First-principles data

Compound	System	Theory	Remark	Result
fully passivated Si(100)-2×1 with one NH2 on each dimer atom along one side of the row and one H on each along the other	band of the antisymmetric N-H stretch of weakly hydrogen-bonded NH2 bonded to Si (one mode per cell) at the reacting site after the step N-H* + SiMe3(NMe2) → N-SiMe3* + HNMe2, 1.2 nm² per periodic cell	rev-vdW-DF2	the product may have lower forms	harmonic frequency ω 3470 cm^-1
SiO2 (amorphous, surface OH: 4.1 nm⁻²)	band of the symmetric C-H stretch of CH3 bonded to N (2 modes per cell) at the reacting site after the step O-H* + SiMe3(NMe2) → O-SiMe2(NMe2)* + CH4, 1.5 nm² per periodic cell	rev-vdW-DF2	such values missed their lab check in r2SCAN+rVV10; one small patch, and a learned potential made the glass; the product may have lower forms	harmonic freq. (intensity-weighted avg.) 2905 cm^-1